Simulation summary

## GeSi (Pmma), pressurized to 3 GPa
SevenNet-l3i5 (machine-learned potential) results
lowest optical phonon at the zone centre (negative if imaginary): 111.0 cm⁻¹

## GeSSe, freestanding sheet
DFT (PBE) results
lowest optical phonon at the zone centre (negative if imaginary): 126.5 cm⁻¹

## t-HfO₂, (001) biaxial strain, ε = +3%
DFT (PBEsol) results
remark: doubtful
lowest optical phonon at the zone centre (negative if imaginary): -76.21 cm⁻¹

## Ca2ZrSnO6 (P4/mmm)
DFT (PBE) results
lowest optical phonon at the zone centre (negative if imaginary): -149.8 cm⁻¹
mean electronic relative permittivity: 4.395
long-wavelength refractive index (mean over directions): 2.096
birefringence (extraordinary less ordinary index): 0.002

## In2PAs (P-4m2), +2% uniaxial strain along [001]
DFT (LDA) results
lowest optical phonon at the zone centre (negative if imaginary): 57.14 cm⁻¹

## LiFeN (P63mc), +1.5% uniaxial strain along [0001], other dimensions held
vdW-DF-C09 results
lowest optical phonon at the zone centre (negative if imaginary): 51.40 cm⁻¹

## Cl₂Co, freestanding sheet, under an in-plane biaxial strain of +2.4%
DFT (r2SCAN) results
lowest optical phonon at the zone centre (negative if imaginary): 156.3 cm⁻¹

## full-Heusler AlFe₂V
DFT (PBEsol) results
lowest optical phonon at the zone centre (negative if imaginary): 236.1 cm⁻¹

## Cd3SSe2 (Imm2)
DFT (PBE) results
lowest optical phonon at the zone centre (negative if imaginary): 42.83 cm⁻¹

## GeSnO3 (Pm-3m), on the lattice of GeTiO3
DFT (PBEsol) results
lowest optical phonon at the zone centre (negative if imaginary): -259.5 cm⁻¹
mean electronic relative permittivity: 7.204
long-wavelength refractive index (mean over directions): 2.684
birefringence (extraordinary less ordinary index): 0.000

## LaRuSi (P4/nmm), (001) biaxial strain, ε = -3%
DFT (PBEsol) results
lowest optical phonon at the zone centre (negative if imaginary): 100.8 cm⁻¹

## AlO₈Ti₂V (I4̄)
PET-MAD-S 1.6 (machine-learned potential) results
lowest optical phonon at the zone centre (negative if imaginary): 101.9 cm⁻¹

## Al₂Ru (I4/mmm), pressurized to 8 GPa
MACE-MPA-0 (machine-learned potential) results
lowest optical phonon at the zone centre (negative if imaginary): 254.6 cm⁻¹

## CdCo₃O₄ (P4̄m2)
PET-OMat-S (machine-learned potential) results
remark: not the ground state
lowest optical phonon at the zone centre (negative if imaginary): 65.91 cm⁻¹

## SSe₂TeZn₄ (P4̄2m)
Stillinger-Weber (force field) results
lowest optical phonon at the zone centre (negative if imaginary): 105.0 cm⁻¹

## Si₂TiW (Pmm2)
PET-MAD-S 1.6 (machine-learned potential) results
lowest optical phonon at the zone centre (negative if imaginary): 176.1 cm⁻¹

## CuAu-ordered GaInP₂, uniaxial strain ∥ [110]: +1.5%
PET-OMat-S (machine-learned potential) results
lowest optical phonon at the zone centre (negative if imaginary): 76.11 cm⁻¹

## ZnTe (F-43m), +1% biaxial strain in the (001) plane
DFT (PBE) results
lowest optical phonon at the zone centre (negative if imaginary): 182.3 cm⁻¹

## WTa3O8 (Pmmm)
PET-OMat-S (machine-learned potential) results
lowest optical phonon at the zone centre (negative if imaginary): 45.26 cm⁻¹

## In3GaP4 (P-43m)
MACE-MPA-0 (machine-learned potential) results
lowest optical phonon at the zone centre (negative if imaginary): 69.90 cm⁻¹

## Al₂S₃ (R3̄c), (0001) biaxial strain, ε = +2%
SevenNet-l3i5 (machine-learned potential) results
lowest optical phonon at the zone centre (negative if imaginary): 160.1 cm⁻¹

## AlAs₃Ga₂ (P3m1), +2% strain along [112̄0], no Poisson relaxation
GFN1-xTB (tight binding) results
lowest optical phonon at the zone centre (negative if imaginary): 44.09 cm⁻¹

## N₄Sc₃Ti (Pm3̄m)
DFT (LDA) results
lowest optical phonon at the zone centre (negative if imaginary): 247.3 cm⁻¹

## Al₃LuO₆ (R3), lattice fixed to that of GaAl₃O₆
DFT (PBEsol) results
lowest optical phonon at the zone centre (negative if imaginary): 166.1 cm⁻¹
mean electronic relative permittivity: 3.590
long-wavelength refractive index (mean over directions): 1.895
birefringence (extraordinary less ordinary index): -0.024

## InPbSr (Pnma)
MACE-MPA-0 (machine-learned potential) results
lowest optical phonon at the zone centre (negative if imaginary): 28.08 cm⁻¹

## 2H-GaSb
DFT (r2SCAN) results
lowest optical phonon at the zone centre (negative if imaginary): 42.51 cm⁻¹

## CuMgOS (Pmmm)
MACE-MPA-0 (machine-learned potential) results
lowest optical phonon at the zone centre (negative if imaginary): -312.6 cm⁻¹

## BaO₃Re (P6₃/mmc)
SevenNet-l3i5 (machine-learned potential) results
remark: doubtful: it relaxed to a cell whose proportions differ from the given one's by over 8%
lowest optical phonon at the zone centre (negative if imaginary): -42.21 cm⁻¹

## BaTiO3 (Amm2), -4.5% biaxial strain in the (010) plane
DFT (PBE) results
lowest optical phonon at the zone centre (negative if imaginary): 145.0 cm⁻¹
mean electronic relative permittivity: 5.857
long-wavelength refractive index (mean over directions): 2.420
measured: unstrained BaTiO3 (P4mm): electronic permittivity 5.4; unstrained BaTiO3 (orthorhombic, Amm2): refractive index 2.395 (at 589 nm, least principal value)

## cubic AsIn (F4̄3m), (110) biaxial strain, ε = +3%
DFT (PBE) results
lowest optical phonon at the zone centre (negative if imaginary): 184.6 cm⁻¹

## tetragonal FLaO
DFT (PBEsol) results
lowest optical phonon at the zone centre (negative if imaginary): 125.5 cm⁻¹
mean electronic relative permittivity: 3.640
long-wavelength refractive index (mean over directions): 1.908
birefringence (extraordinary less ordinary index): -0.114

## GeSi₁₁ (Pmm2), uniaxial strain ∥ [010]: +3%
GFN1-xTB (tight binding) results
lowest optical phonon at the zone centre (negative if imaginary): 81.75 cm⁻¹